compound; symmetry; case; functional; result
Ca4Zr3PbO12; Im-3m; -; BEEF-vdW; B0 143 GPa
MgHf2Au3; No. 123; at 7.5 GPa; DFT-r2SCAN; computed band gap Eg 0.00 eV